Simulation summary

| Compound | Case | Method | Remark | Log10 of the uptake rate on Mo(110) over that on bare HfO2 (250 °C) | Log10 of the uptake rate on Mo(110) over that on bare HfO2 (400 °C) | Log10 of the uptake rate on Mo(110) over that on bare HfO2 (550 °C) |
|---|---|---|---|---|---|---|
| bare Mo(110) versus bare amorphous HfO2 | initial uptake of MoCl5 with no inhibitor, at 10 Pa precursor | transition-state theory on optB88-vdW//r2SCAN+rVV10 (no better than guessing on published processes) | r2SCAN+rVV10 missed its lab check on sticking probabilities; first steps on ideal surfaces, not a film's selectivity; one patch of a glass that a learned potential made; this approach missed its lab check on selectivity; uptake on Mo(110) may be too high; uptake on bare HfO2 may be too high | 0.0 | 0.0 | 0.0 |